{"compound": "CsK3Ac4Cl16", "space_group": "R-3m", "method": "r2SCAN meta-GGA", "enthalpy of mixing ΔH_mix from the Fd-3m end members KAcCl4 and CsAcCl4 [meV atom⁻¹]": -0.206}
{"compound": "rhombohedral ordered Cs0.75K0.25AcCl4", "space_group": "R-3m", "method": "r2SCAN meta-GGA", "enthalpy of mixing ΔH_mix from the Fd-3m end members KAcCl4 and CsAcCl4 [meV atom⁻¹]": -1.238}